Compound	Theory	Remark	Result
4H-SiC, doped with 10^18.8 cm⁻³ Al, grown at 1700 °C with anion share 1 and 10^−1 bar of hydrogen	our DFT code (r2SCAN)	hydrogen from H2 or its compound with the anion, whichever gives it the lower chemical potential	log10 of the holes per cm³ 18.08; acceptor level 0.160 eV; log10 of the compensating charge per cm³ 12.51; supersaturation -1.04 eV
Ge with 5% Si, doped with 10^19.9 cm⁻³ Ga, grown at 850 °C	our DFT code (r2SCAN)	-	log10 of the holes per cm³ 19.90
as-grown diamond (C) with 10^19 cm⁻³ B doping (growth temperature 1400 °C)	VASP (PBEsol)	-	log10 of the holes per cm³ 17.73; supersaturation -0.640 eV
crystal of silicon grown at 1200 °C with gallium impurities at a density of 10^20.5 cm⁻³	HSE (25% exact exchange in Si, 33% in Ge) defect energies with mass action	-	log10 of the holes per cm³ 20.50; supersaturation 0.277 eV
4H polytype of SiC containing 10^18.4 Al dopant atoms/cm³ after 2050 °C growth in a 10^−1 bar hydrogen ambient with anion share 1 followed by annealing at 2050 °C	HSE06 defect energies in mass action	hydrogen from H2 or its compound with the anion, whichever gives it the lower chemical potential	log10 of the holes per cm³ 17.34; supersaturation -1.41 eV
zinc-doped AlSb containing 7 mol% AlAs, with a dopant concentration of 10^19 cm⁻³, grown at 900 °C and anion share 0.7	VASP (PBEsol with hybrid band edges)	-	log10 of the holes per cm³ 18.99; acceptor level 0.0378 eV; supersaturation -0.483 eV
crystal of germanium grown at 900 °C with gallium impurities at a density of 10^20 cm⁻³	our DFT code (r2SCAN)	-	log10 of the holes per cm³ 20.00; supersaturation -0.715 eV
GaAs with Be impurities at 10^19.88 cm⁻³, grown at 1000 °C under conditions corresponding to 0.67 on a scale from anion-poor (0) to anion-rich (1)	VASP (PBEsol with hybrid band edges)	-	log10 of the holes per cm³ 19.87; acceptor level 0.0202 eV; log10 of the solubility per cm³ 20.71; supersaturation -0.322 eV